SmTl$_3$Sb$_2$Se$_6$ [#12] by HSE06 hybrid DFT (remark: 4f levels left out) => calculated least direct gap 1.33 eV, calculated band gap with spin-orbit coupling 0.96 eV, calculated least direct gap with spin-orbit coupling 1.19 eV
PuO$_2$H [#11] by r2SCAN meta-GGA => calculated least direct gap 0.79 eV, calculated band gap with spin-orbit coupling 0.67 eV
LaKFr$_2$Cl$_6$ [#225] by HSE06 hybrid DFT => calculated least direct gap 6.22 eV, calculated band gap with spin-orbit coupling 6.20 eV, calculated least direct gap with spin-orbit coupling 6.20 eV
MgTl$_2$BrCl$_3$ [#71] by HSE06 hybrid DFT => calculated least direct gap 4.67 eV, calculated band gap with spin-orbit coupling 4.06 eV, calculated least direct gap with spin-orbit coupling 4.39 eV
Fe2Ge3 [P-4c2] by HSE06 hybrid DFT (remark: HSE06's gap comes out well under the semilocal one, so its electrons may have settled in another state) => calculated least direct gap 0.41 eV
TlLiO [#59] by HSE06 hybrid DFT => calculated least direct gap 1.60 eV, calculated band gap with spin-orbit coupling 1.16 eV, calculated least direct gap with spin-orbit coupling 1.57 eV
KGdCO$_3$F$_2$ [#70] by r2SCAN meta-GGA => calculated least direct gap 4.52 eV
VCaO$_3$ [#2] by HSE06 hybrid DFT => calculated least direct gap 2.97 eV